{"compound": "bare amorphous InGaZnO4", "system": "C atom (in a molecule with no bond to the surface; bonded to 3 H and Si; C-Si 1.86 Å; one of 3 alike) of intact adsorbed SiMe4, coverage 0.86 per nm²", "method": "r2SCAN ΔSCF on r2SCAN+rVV10 geometries", "remark": "not checked against measurements; one small patch, and a learned potential made the glass", "core-level C 1s binding-energy shift (relative to C bonded to 3 H and Si in gaseous SiMe4) [eV]": 0.42, "initial-state part of the C 1s shift (relative to C bonded to 3 H and Si in gaseous SiMe4) [eV]": 1.23, "final-state (screening) part of the C 1s shift (relative to C bonded to 3 H and Si in gaseous SiMe4) [eV]": -0.81}